Calculated properties

We ran r²SCAN with independent particles and r²SCANh's gap, at 589 nm on LiMgBN₂ (#119) (gap: own, wavelength: 589, thickness: 500) and found that its refractive index at 589 nm (for photon energies below the direct gap) is 1.774 and its double refraction at 589 nm (if that is longer than the direct-gap wavelength) is 0.262.
When FeSb₂O₆(101) (#136) is calculated with DFT (r2SCAN), the surface energy γ is 0.96 J/m^2.
We ran AMSET (on r²SCAN's bands) on ScIn₃S₆ (#141) (wavelength: 580, thickness: 500, diameter: 5, bias: 0, gap: HSE06, bands: semilocal) and found that its electron mobility (μ_e) in the PD is 112.4 cm2/V·s and its μ_p in the photodiode is 13.8 cm2/V·s.
We ran r²SCAN+rVV10 on K₂CuCl₅(103) (#107) and found that its surface energy γ is 0.24 J/m^2.
When MgZr₃Pd₁₂(113) (#123) is calculated with DFT (r2SCAN), the surface energy γ is 1.85 J/m^2.
We ran DFT (r2SCAN) on Ag₃FeV₂O₈ (#15) and found that its density is 5.65 g/cm³, its energy relative to competing phases is 0 meV per atom and its cohesive energy E_c is 4.89 eV atom⁻¹.
When Mg₂CdZn₂Te₅ (#5) (temperature: 900, bands: hse06, carriers: holes, doping: 19) is calculated with perturbation theory (r²SCAN), the electronic relative permittivity ε_el provided to AMSET is 6.4.
When CdInAsS (R3m) is calculated with vdW-DF-cx, the V/N is 26.7 A^3/atom.